Compound	Space group	Case	Functional	Remark	Result
Sc$_2$InSe	R-3m	gallium substitutional on indium, 1 of 7 replaced	r²SCAN	-	DOS within ~0.4 eV of E$_F$ 0.461 states/eV per atom
BiLaO$_3$	R3c	-	WC	-	computed band gap E$_g$ 3.25 eV
Ti$_4$Ta$_2$C$_5$	C2/m	(110) facet, 13.3 Å thick film	HSE06	-	computed band gap E$_g$ 0.00 eV
Ge$_6$S$_3$SeTe$_2$	P1	neutral antisite germanium on the sulfur sublattice (5-fold site), vs. pure elements, 24 atoms/cell	r²SCAN	doubtful: it includes the strain energy of another functional's geometry	formation enthalpy 1.52 eV
CsPbCO$_3$F	P-6m2	silicon substitutional on carbon, 1 of 6 replaced	HSE06	doubtful: the cell's symmetry or starting geometry may have kept it from a lower structure	doped-site bond distance d$_{avg}$, averaged over the 3 nearest neighbours 1.561 angstrom; lattice volume change on a per-atom basis 2.582 %
Sc$_3$Ir$_2$Ni	P-3m1	cobalt substitutional on iridium (site 2 of 3), 1 of 12 replaced	r²SCAN	-	substitution energy 1.68 eV
sodium orthotitanate (Na$_4$TiO$_4$)	P-1	neutral oxygen monovacancy (site 2 of 4), vs. pure elements, 36 atoms/cell	PBEsol	-	formation enthalpy 5.60 eV
HfZrC2	P3m1	Ta substituting for Zr (site 2 of 3), 1 in 9	r²SCAN	-	cell length a 3.295 angstrom; lattice constant c 16.14 angstrom; doped-site bond distance d$_{avg}$, averaged over the 6 nearest neighbours 2.275 angstrom; lattice volume change on a per-atom basis -1.023 %
Mo$_2$P$_3$	C2/m	-	r2SCAN-L	-	DOS within ~0.4 eV of E$_F$ 0.397 states/eV per atom
Ge$_7$C	Imm2	neutral antisite carbon on the germanium sublattice (site 2 of 7), C-rich environment, 32 atoms per supercell	optPBE-vdW	doubtful: it includes the strain energy of another functional's geometry	formation enthalpy 2.04 eV
Na2CdGeSe4	I-4	neutral Na vacancy (site 1 of 2), 32-atom cell, from the pure elements	PBEsol	-	formation enthalpy 2.71 eV
TaRhP	Pnma	(010) facet, 5.6 Å thick film	r²SCAN	-	E$_{vac}$ − E$_F$ 4.60 eV